Computed values

The indium–vacancy complex (In_Sn–Va_O) in tetragonal rutile SnO₂ (charge +1) was studied in r2SCAN meta-GGA (remark: such values missed their lab check), where its initial-state chemical shift of the O 1s binding energy with respect to the defect-free host, averaged over 2 atoms located 3.8 Å from the center of the defect equals 0.71 eV, its O 1s E_B(defective) − E_B(pristine) in the initial-state picture for an atom 4.1 Å from the defect centre equals 0.48 eV and its O 1s E_B(defective) − E_B(pristine) in the initial-state picture for an atom 5.1 Å from the defect centre equals 0.58 eV.
Within r2SCAN+rVV10, an O atom (bonded to C and Si, and to Ru of the surface; one of 3 alike) of intact adsorbed Si(OEt)4 on bare Ru(0001) slab (coverage 0.99 per nm²) is found to have a bond distance R(O–C) of 1.46 Å, a bond distance R(O–Si) of 1.64 Å, a d(O–Ru_surf) of 2.32 Å and a Δz above the uppermost heavy atom of the adsorbate-free surface of 2.3 Å.
Within HISS, near-interface oxygen vacancy in a-HfO₂/a-InGaZn₄O₇ (1.8 Å into the amorphous InGaZn4O7 from interface 1, at a site bonded to 1 Ga + 1 In + 2 Zn) (remark: one site in one model; shallow levels aren't counted; a lower structure may be missing) is found to have a thermodynamically stable charge state for all Fermi levels in the gap of amorphous InGaZn₄O₇ of 2 e.
Within r2SCAN+rVV10, the reaction N-H* + Si2H6 → N-SiH3* + SiH4 (first ligand exchange) on β-Si3N4(0001) with 6.0 NH2 and 6.0 NH per nm² (1.50 nm² cell) is found to have a ΔZPE‡ (transition state minus adsorbed state) of -0.07 eV, a change in the transition-state energy on including ZPE, versus separated reactants of -0.02 eV, a ΔZPE_ads before reaction of 0.05 eV and a change in the reaction energy on including ZPE, for separated reactants going to separated products of -0.06 eV.
CCCC* → 2 C2* on the Ru/Si-terminated (110) surface of CsCl-type RuSi was studied in r2SCAN+rVV10//rev-vdW-DF2 (remark: the same calculation in rev-vdW-DF2 missed its lab check; the surface itself rearranges), where its forward activation barrier from the adsorbed reactant equals 1.33 eV.
Within r2SCAN on r2SCAN+rVV10 geometries, a C atom (bonded to 2 H, C and Al; one of 2 alike) of intact adsorbed AlEt3 on bare C54-TiSi2(001) (coverage 0.64 per nm²) (remark: the thin slab distorts; the surface is metastable, as it has a lower form) is found to have a ground-state QTAIM charge of C of -0.61 e, a net Bader charge of the core-ionized carbon atom, core-hole charge included of -1.29 e, a ΔN_Bader of the adsorbate (core-hole state minus ground state, overestimates charge transfer) of 0.38 and a peak-to-peak variation of the initial-state carbon 1s shift among like atoms of 0.15 eV.
the gas-phase reaction P(iPr)3 → P(iPr)2 + iPr was studied in a collision-limit estimate on CCSD(T)//PBE0-D3(BJ) (remark: not checked against measurements), where its maximum possible log10 k∞ at 200 °C, k∞ in s⁻¹ equals -9.7, its maximum possible log10 k∞ at 300 °C, k∞ in s⁻¹ equals -4.4 and its maximum possible log10 k∞ at 400 °C, k∞ in s⁻¹ equals -0.8.
Within DD-PBE0 on HSE06 geometries, the boron–vacancy complex (B_Ga–Va_Ga) in GaN (charge 0, spin 3/2, about C1 symmetry, nucleus: Ga with 4 N at 1.93 to 1.99 Å, 1.99 Å from the atom with the most spin) is found to have a ⁶⁹Ga quadrupolar coupling constant C_Q of 16.0 MHz and a net spin within the atom's Voronoi cell of -0.007 electrons.
the gas-phase ion-pair formation e⁻ + Cu(NMe2) → Cu⁺ + NMe2⁻ + e⁻ was studied in CCSD(T)//ωB97X-D3(BJ) (remark: not checked against measurements), where its reaction threshold energy from thermochemistry at 0 K equals 9.33 eV.
Within r2SCAN+rVV10, initially bare Cu(100), after adsorbing 3.9 O per nm² (1.01 nm² cell) (remark: from a provisional projection) is found to have an ICOHP_avg,before of retained Cu–Cu back bonds for surface Cu that ends up bonded to 1 added O of -0.91 eV and an avg. ICOHP (Cu–Cu back bonds, intact), after modification, surface Cu bound to 1 added O of -0.81 eV.
Within harmonic transition-state theory on r2SCAN+rVV10//rev-vdW-DF2, the dissociation of adsorbed cyclo[C(CH₂CH₃)(SiCl₂)CHCHCHCH] into adsorbed EtCp and SiCl₂ on the Ni-terminated δ-Ni₂Si(100) surface (lattice parameters b < a < c) (remark: the same calculation in rev-vdW-DF2 missed its lab check on barriers) is found to have a log10 of the rate constant of the forward reaction in s⁻¹ at 200 °C of -1.0, a log10 of the rate constant of the forward reaction in s⁻¹ at 300 °C of 1.8, a log10 of the rate constant of the forward reaction in s⁻¹ at 400 °C of 3.7 and a 300 °C reverse rate constant per site at unit coverages, log10(k/s⁻¹) of -1.6.
the gas-phase DEA reaction MoCl₂(CO)₂ + e⁻ → MoCl(CO)₂⁻ + Cl was studied in ωB97M-V//ωB97X-D3(BJ) (remark: not checked against measurements), where its reaction threshold energy from thermochemistry at 0 K equals 1.71 eV.
Within r2SCAN+rVV10 on rev-vdW-DF2 geometries, an ordered monolayer of the phosphonic acid C7H9O3P (R-PO(OH)2 → RPO3H* + H*, R = benzyl, H* on a surface anion) on bare wurtzite ZnO(10-10) (2.98 molecules per nm², 1 per cell) (remark: this kind of calculation missed its lab check; such changes were mostly too negative) is found to have a coating-induced vacuum level shift without band bending of -0.24 eV.
zincblende CuCl (F4̄3m, #216) was studied in RPBE//rev-vdW-DF2 (remark: not checked against measurements; has imaginary modes), where its ΔG_f(200 °C) from Cu(s) and Cl₂(g, 1 bar), harmonic approximation equals -0.193 eV per atom, its ΔG_f(300 °C) from Cu(s) and Cl₂(g, 1 bar), harmonic approximation equals -0.166 eV per atom and its ΔG_f(400 °C) from Cu(s) and Cl₂(g, 1 bar), harmonic approximation equals -0.140 eV per atom.
N on O's site in amorphous In-Ga-Zn oxide (In:Ga:Zn = 3:1:1) (at an O site originally bonded to Ga at 1.87 Å, In at 2.18 Å, In at 2.25 Å, In at 2.30 Å) was studied in DD-PBE0 (remark: a learned potential made the glass; not checked against measurements, and a related check on crystals missed; one site in one model), where its reaction energy ΔE for V_O (charge 0) + ½N₂ → filled site (charge -1) with E_F at the conduction band minimum (negative if favourable) equals -0.07 eV and its reaction energy ΔE for V_O (charge +2) + ½N₂ → filled site (charge -1) with E_F at the conduction band minimum (negative if favourable) equals -0.94 eV.
Within r2SCAN meta-GGA, N on O's site in amorphous In-Ga-Zn oxide (In:Ga:Zn = 4:2:3) (at an O site originally bonded to Zn at 1.90 Å, In at 2.05 Å, In at 2.19 Å, Fermi level at the conduction band minimum, against ½N2 and ½O2) (remark: a learned potential made the glass; not checked against measurements, and a related check on crystals missed; a single hole may be bound too weakly; one site in one model; may include the glass's own relaxation) is found to have a formation energy in charge state 0 of 4.49 eV.